DFT results

The (111) face of fluorite-type PtSn2 (11.3 Å slab) was studied in PET-OMAD-S (machine-learned potential), where its surface energy per unit area equals 0.6 J m-2.
Within PET-MAD-S 1.6+D3(BJ) (machine-learned potential), the (010) face of P4Sr3 in Fdd2 (12.9 Å slab) is found to have a surface energy per unit area of 0.7 J m-2.
The (100) face of CoGeRuSi in P21 (9.2 Å slab) was studied in r²SCAN (remark: doubtful: it includes the strain energy of another functional's geometry), where its surface energy per unit area equals 2.2 J m-2.
The (001) face of BiNaO2 in C2/c (9.6 Å slab) was studied in SevenNet-l3i5 (machine-learned potential), where its surface energy per unit area equals 0.3 J m-2.
The (111) face of GeMn3 in Pm-3m (8.3 Å slab) was studied in WC (remark: doubtful: it includes the strain energy of another functional's geometry), where its surface energy per unit area equals 2.2 J m-2.
The (001) face of Ge2Si4Ta3 in C2 (6.7 Å slab) was studied in PBE, where its surface energy per unit area equals 2.0 J m-2.
Within PBE+D3(BJ), the (110) face of ordered LiCl0.5Br0.5 in P4/mmm (16.0 Å slab) is found to have a surface energy per unit area of 0.3 J m-2.
Within r²SCAN, the (100) face of BiCuOTe in P4/nmm (8.0 Å slab) is found to have a surface energy per unit area of 0.3 J m-2.
The (11-20) surface of KGdO2 in R-3m (7.0 Å film) was studied in PBEsol, where its surface energy per unit area equals 1.0 J m-2.
The (010) face of IrNiSi2 in Pmc21 (6.0 Å slab) was studied in PBE, where its surface energy per unit area equals 2.6 J m-2.
Within PBEsol, the (010) face of Cd2HgSTe2 in Imm2 (4.5 Å slab) is found to have a surface energy per unit area of 0.2 J m-2.
Within LDA, the (010) surface of GaAlSb2 in Cm (6.6 Å film) (remark: doubtful: it includes the strain energy of another functional's geometry) is found to have a surface energy per unit area of 0.7 J m-2.
Within PW91, the (010) face of FeB-type PtY in Pnma (4.5 Å slab) is found to have a surface energy per unit area of 1.4 J m-2.
Within PBE, the (110) surface of HfZrC2 in P4/mmm (9.3 Å film) (remark: doubtful: it includes the strain energy of another functional's geometry) is found to have a surface energy per unit area of 1.7 J m-2.
Within PBEsol, the (11-20) face of AlAsGaN in R3m (3.5 Å slab) is found to have a surface energy per unit area of 0.3 J m-2.
Within r2SCAN+rVV10, the (100) face of CoNiRu in P21/m (8.7 Å slab) (remark: doubtful: it includes the strain energy of another functional's geometry) is found to have a surface energy per unit area of 3.0 J m-2.
Within PBEsol, the (100) surface of MgCd4Se5 in I-4m2 (6.4 Å film) is found to have a surface energy per unit area of 0.4 J m-2.
The (010) face of AsGa3Sb2 in Imm2 (12.7 Å slab) was studied in PBE (remark: doubtful: it includes the strain energy of another functional's geometry), where its surface energy per unit area equals 0.4 J m-2.
As measured, SiO2 (phase not stated) has a mean surface energy of 0.307 J/m² (silica). Within r²SCAN, the (110) face of orthorhombic tridymite (silica) in C2221 (13.2 Å slab) (remark: doubtful: it includes the strain energy of another functional's geometry) is found to have a surface energy per unit area of 2.0 J m-2.
The (10-10) surface of wurtzite ZnO in P63mc (11.2 Å film) was studied in WC (remark: doubtful: it includes the strain energy of another functional's geometry), where its surface energy per unit area equals 1.0 J m-2.
As measured, Zr (α (hcp), P63/mmc) has a mean surface energy of 1.9 J/m². The (11-20) face of α-zirconium in P63/mmc (9.6 Å slab) was studied in PBEsol, where its surface energy per unit area equals 1.8 J m-2.
Within PET-OMat-S (machine-learned potential), the (001) surface of GaTa4Se8 in F-43m (5.2 Å film) is found to have a surface energy per unit area of 0.3 J m-2.
Within PBE, the (110) face of cubic palladium diselenide (6.6 Å slab) is found to have a surface energy per unit area of 0.5 J m-2.
Within PBE, the (100) face of AlCuNi in I4mm (7.3 Å slab) (remark: doubtful: it includes the strain energy of another functional's geometry) is found to have a surface energy per unit area of 1.8 J m-2.
Within PBE+D4, the (100) face of CaH4Mg in P21/m (5.8 Å slab) (remark: doubtful: it includes the strain energy of another functional's geometry) is found to have a surface energy per unit area of 0.8 J m-2.
The (100) face of CdS3Zn2 in I-4m2 (3.9 Å slab) was studied in LDA, where its surface energy per unit area equals 0.6 J m-2.
Within revTPSS, the (010) face of N5Sc4Y in Immm (6.9 Å slab) (remark: doubtful: it includes the strain energy of another functional's geometry) is found to have a surface energy per unit area of 1.3 J m-2.
Within PET-OMAD-S (machine-learned potential), the (11-20) face of BInNSb in P3m1 (3.6 Å slab) is found to have a surface energy per unit area of 0.4 J m-2.
The (11-20) face of magnesium tin nitride (MgSnN2) in P-6m2 (7.5 Å slab) was studied in LDA (remark: doubtful: it includes the strain energy of another functional's geometry), where its surface energy per unit area equals 1.3 J m-2.
The (100) surface of GeSiO4 in P-421m (6.5 Å film) was studied in PBE (remark: doubtful: it includes the strain energy of another functional's geometry), where its surface energy per unit area equals 1.0 J m-2.
Within r²SCAN, the (110) face of nickel monosilicide (NiSi) in Pmmn (8.8 Å slab) (remark: doubtful: it includes the strain energy of another functional's geometry) is found to have a surface energy per unit area of 1.0 J m-2.
The (001) face of GeSiTa in C2 (20.0 Å slab) was studied in PBE (remark: doubtful: it includes the strain energy of another functional's geometry), where its surface energy per unit area equals 1.9 J m-2.